Calculated properties

NbVMn₂ (space group P4/mmm) | SevenNet-0 (machine-learned potential) | bulk modulus B: 214 GPa
MnAs₂F₁₂ (space group P1̄) | rVV10 | bulk modulus B: 21 GPa